clean Ta(110), surface Ta atom (bonded to 10 Ta, and to Si and I of the adsorbate; 0.1 Å above the adsorbate-free surface's top heavy atom) beside reacted SiH2I2 (split into SiH (on Ta), H (on Ta) and 2 × I (on Ta)), coverage 0.81 per nm²
functional: r²SCAN+rVV10
remark: other products may be lower
minimum bond distance r_min(Ta–Ta): 2.87 Å
maximum bond distance r_max(Ta–Ta): 3.34 Å
Ta(surface)-Si(adsorbate) bond distance: 2.71 Å
Ta(surface)-I(adsorbate) bond distance: 3.05 Å